Computed values

GFN1-xTB (tight binding) predicts that trigonal ordered Si2.5Ge0.5C2 in No. 156 (at 4 GPa) has a near-Fermi-level density of states (DOS, window half-width ≈ 0.2 eV) of 0.183 states/eV per atom.
LDA gives B2 AlRu in Pm-3m a near-Fermi-level density of states (DOS, window half-width ≈ 0.2 eV) of 0.753 states/eV per atom and a mean carrier speed at the Fermi energy of 5.809 10⁵ m/s.
PBEsol predicts that monoclinic intermetallic Pt2AuAg in No. 10 (+1.5% biaxial strain in the (001) plane) has a near-Fermi-level density of states (DOS, window half-width ≈ 0.2 eV) of 0.541 states/eV per atom, a total energy per atom referenced to zero strain of 7.380 meV atom⁻¹ and an average in-plane stress (σxx + σyy)/2 (tensile > 0) of 4.798 GPa.
LDA gives trigonal InAl2As2Bi in No. 156 (on the lattice of InAl2As2Sb) a near-Fermi-level density of states (DOS, window half-width ≈ 0.2 eV) of 0.167 states/eV per atom.
r2SCAN predicts that cubic intermetallic LaGa6 in No. 221 (remark: doubtful: the average over energy may be far from the value at the Fermi level itself, and can even change the other way) has a near-Fermi-level density of states (DOS, window half-width ≈ 0.2 eV) of 1.744 states/eV per atom.
r2SCAN gives Ca2AuGaO4 in P4/mmm a near-Fermi-level density of states (DOS, window half-width ≈ 0.2 eV) of 0.143 states/eV per atom.
GFN1-xTB (tight binding) gives tetragonal ordered Si2.5Ge1.5C in No. 119 (+2% biaxial strain in the (001) plane) a near-Fermi-level density of states (DOS, window half-width ≈ 0.2 eV) of 0.051 states/eV per atom, a total energy per atom referenced to zero strain of 7.394 meV atom⁻¹ and an average in-plane stress (σxx + σyy)/2 (tensile > 0) of 3.460 GPa.
revTPSS predicts that rhombohedral LiPtF6 (lithium platinum fluoride) in No. 148 (+1% uniaxial strain along [0001]) has a near-Fermi-level density of states (DOS, window half-width ≈ 0.2 eV) of 0.994 states/eV per atom.
LDA predicts that PbZnTe2 in R-3m has a near-Fermi-level density of states (DOS, window half-width ≈ 0.2 eV) of 0.188 states/eV per atom and a mean carrier speed at the Fermi energy of 6.108 10⁵ m/s.
rSCAN gives tetragonal ordered Ta0.75Nb0.25Al in No. 139 a near-Fermi-level density of states (DOS, window half-width ≈ 0.2 eV) of 0.387 states/eV per atom.
vdW-DF-cx predicts that cubic intermetallic NiMo in No. 221 (on the lattice of NiFe) has a near-Fermi-level density of states (DOS, window half-width ≈ 0.2 eV) of 1.280 states/eV per atom, a mean carrier speed at the Fermi energy of 3.932 10⁵ m/s and a maximum site-projected spin moment of 0.000 μ_B.
LDA (VWN) gives hexagonal intermetallic CoCu in No. 187 a near-Fermi-level density of states (DOS, window half-width ≈ 0.2 eV) of 1.145 states/eV per atom, a mean carrier speed at the Fermi energy of 2.867 10⁵ m/s, a spin polarization near the Fermi level of -67.24 % and a maximum site-projected spin moment of 1.512 μ_B.